Compound  Space group  System  Method  Mean atomic volume [Å³ per atom]
tetragonal Hf2Zr3O10  I4/mmm  +2.25% biaxial strain in the (001) plane  DFT (PBE)  11
rhombohedral PbMnI4  R-3m  -  PBE+D3(BJ)  37
monoclinic Fe2PtPdNi2  P2/m  -  DFT (PBE)  13
trigonal HgZn3Te4  P3m1  -  Stillinger-Weber (force field)  30
rhombohedral ZnSiN2  R3m  -  PET-OMat-S+D3(BJ) (machine-learned potential)  10
rhombohedral Zr3CN  R3c  -  DFT (PBEsol)  15
rhombohedral InB6P2Sb5  R3m  -  DFT (PBEsol)  18
PtSSe  P-6m2  -  optB88-vdW  20